Computed values

Al4PAs3 in Cm, -2.25% biaxial strain in the (001) plane, other dimensions held
functional: GLLB-SC
directionally averaged hole effective mass (harmonic mean): 0.430 m_e